Calculated properties

ωB97X-D3(BJ) gives gaseous Ir(C2H4)⁻ (singlet, anion of: (ethylene)iridium) (remark: a ground state's spin is unsure) an Ir–C interatomic distance (central atom to ligand) of 2.017 angstrom. ωB97X-D3(BJ) predicts that gaseous IrMe⁻ (doublet, anion of: methyliridium) has an Ir–C distance of 1.991 angstrom. ωB97X-D3(BJ) predicts that the product complex of the gas-phase protolysis Ir(MeCp)(chd) + N2H4 → Ir(NH2NH)(chd) + MeCpH (singlet; MeCpH: 1-methylcyclopentadiene, chd: 1,3-cyclohexadiene) has an Ir–C distance (bond broken in the reaction) of 2.18 angstrom, an Ir-C MBO (bond broken on reaction) of 1.21, a H–N distance (bond broken in the reaction) of 2.42 angstrom, a H-N MBO (bond broken on reaction) of 0.00, an Ir–N separation for the bond created by the reaction of 2.07 angstrom and a MBO of the Ir–N bond that forms in the reaction of 1.18.